formula & symmetry & case & theory & result \\
\hline
Li$_{2}$MgI$_{4}$ & P$\bar{1}$ & - & HSE06 & D$_{calc}$ 4.233 g/cm3; average nearest-neighbor distance ⟨d$_{NN}$⟩ 2.921 Å; a 8.393 Å; b-axis length 8.415 Å; unit-cell edge length c 8.433 Å \\
TaMnPd6 & P4/mmm & at 10 GPa & SevenNet-l3i5 (machine-learned potential) & elastic stiffness constant C$_{44}$ 100.1 GPa; ν$_{H}$ 0.331; isotropic aggregate V$_{P}$ 5.047 km s⁻¹; transverse wave speed c$_{T}$ in a polycrystalline solid 2.538 km s⁻¹; θ$_{D}$ from elastic constants 345.7 K \\